With LDA, we obtain for SrGa4O7 (space group C2/c) a calculated widest gap near the Fermi level of 2.506 eV and a calculated gap between filled and empty levels of 2.506 eV. With HSE, we obtain for K4PdP2S8 (space group P-1) a calculated widest gap near the Fermi level of 2.866 eV and a calculated gap between filled and empty levels of 2.866 eV.